{"formula": "Ru solute at the Σ9(114)[1-10] STGB in bcc W", "case": "one impurity atom per 0.85 nm²", "xc": "DFT-r2SCAN", "remark": "not checked against measurements", "surface segregation energy from a substitutional site in bulk W, solute at its most stable site on either fracture surface (negative if bound) [eV]": -1.74}